First-principles data

When Sr2MgAu in #123 is calculated with TASK, the density of electronic states g(E) within roughly 0.2 eV on either side of the Fermi level is 0.702 states/eV per atom. When an ordered InSe0.5S0.5(100) slab in #31 (10.1 Å film) is calculated with HSE06, the ionisation energy is 6.0 eV.